Simulation summary

cubic Al (Fm-3m), in shear on (111) along [-1-12], other stresses relaxed by DFT-r2SCAN (remark: past the first instability in r2SCAN) → distance between the Al-Al neighbours that the load stretches most (at 17.5% shear strain) 3.020 Å, distance between the Al-Al neighbours that the load stretches most (at 21% shear strain) 3.079 Å, distance between the Al-Al neighbours that the load stretches most (at 22.6% shear strain) 3.107 Å, distance between the Al-Al neighbours that the load stretches most (at 24.5% shear strain) 3.141 Å, distance between the Al-Al neighbours that the load stretches most (at 28% shear strain) 3.206 Å
cubic Al3Sc (Pm-3m), L12 structure, in tension along [100], other stresses relaxed by DFT-r2SCAN (remark: past the first instability in r2SCAN) → distance between the Al-Al neighbours that the load stretches most (at 30% tensile strain) 3.307 Å, distance between the Al-Al neighbours that the load stretches most (at 32.5% tensile strain) 3.346 Å, distance between the Al-Al neighbours that the load stretches most (at 35% tensile strain) 3.384 Å